rev-vdW-DF2 gives the band of the Si-O stretch of OH bonded to Hf and Si (mixed with the Si-O stretch of OH bonded to Ga and Si; one mode per cell) at the reacting site after the step Ga-O-H* + HfCl4 → Ga-O-HfCl3* + HCl (earlier: GaMe3 binds at O-H and loses Me as CH4, then H2O replaces the grafted group's Me with OH, releasing CH4 (twice)) on α-cristobalite SiO2(101) surface with 4.9 single silanol groups per nm² (A_cell = 1.6 nm²) (remark: the product may have lower forms) a d_avg of the bonds involved in the stretching mode of 1.681 Å.